chalcopyrite-type zinc tin phosphide; PET-OMat-S (machine-learned potential); softest optical mode frequency at q = 0 (negative if unstable): 81.40 cm^-1
Ge3Si5 (R3m), +0.8% uniaxial strain along [0001]; HSE12s; calculated electronic band gap: 0.9 eV